Calculations on CuMgBeAlS4 (space group Pc, No. 7) with r²SCAN yield a heat of formation of -1.18 eV/atom.

With r²SCAN, we obtain for Re4RuC3 (space group P-6m2, No. 187) a heat of formation of 0.08 eV/atom.

With r2SCAN+rVV10, we obtain for K5TlBi4S10 (space group R-3m) a mass per unit volume of 4.89 g cm⁻³, an energy relative to competing phases of 11 meV per atom and a cohesive energy Ec of 3.30 eV/atom.

Calculations on a (001) slab of BaLaZr3Ru2SnSe (space group P4/nmm, No. 129) with r²SCAN yield a γ_surf of 0.31 J m-2.

With r2SCAN+U with 0 eV on Fe, we obtain for a (100) slab of Cs4Fe5Ge7O24 (space group P-1, No. 2) (on: anion, u: Fe 0) a H adsorption energy at an anion site of -2.04 eV.

Calculations on KSr7Al4Nb4O24 (space group P-43m, No. 215) with r²SCAN yield a magnetic moment per atom of 0.00 μB/atom.

Calculations on MoCr2C2 (space group Pnma, No. 62) with r²SCAN yield a heat of formation of -0.01 eV/atom.

With r2SCAN+rVV10, we obtain for a (010) slab of Be4PoTe3 (space group Pmn21, No. 31) a VBM depth below vacuum of 5.21 eV.

With a search for hops corrected in HSE06 (with a learned potential, which alone relaxed some or all structures), we obtain for Mg2ZrO4 (space group C2/m, No. 12) a HSE06-calculated migration energy Em of Cu_i along the easiest route of 0.17 eV.

Calculations on MgSc4Al6O16 (space group P2/c) with r²SCAN yield a mass per unit volume of 3.43 g cm⁻³, an energy relative to competing phases of 47 meV per atom and a cohesive energy Ec of 6.59 eV/atom.

Calculations on CaSmHf3N5 (space group R3m, No. 160) with r²SCAN yield a heat of formation of -1.87 eV/atom.

With r²SCAN, we obtain for MnPt4 (space group I4/m, No. 87) a mass per unit volume of 18.35 g cm⁻³, an energy relative to competing phases of 68 meV per atom, a cohesive energy Ec of 5.54 eV/atom and a total density of states (TDOS) at EF of 1.09 per eV per atom.

With optB86b-vdW, we obtain for Cs2O (space group P-3m1) a theoretical band gap Eg of 1.05 eV. Experimentally, Cs2O (R-3m) has a band gap of 2.1 eV (n-type, approximate).

Calculations on RhPt2 (space group Immm, No. 71) with r2SCAN+rVV10 yield a volume of 14.7 Å3/atom.

Calculations on Li8MgNi (space group P4/nmm, No. 129) with r²SCAN yield a heat of formation of 0.01 eV/atom.

Calculations on ordered YGa0.5Al0.5S3 (space group R3m, No. 160) with HSE06+D3 yield a theoretical smallest direct band-gap energy Eg,dir of 2.10 eV, a theoretical band gap with SOC of 2.06 eV, a mass per unit volume of 3.49 g cm⁻³ and an energy relative to competing phases of 129 meV per atom.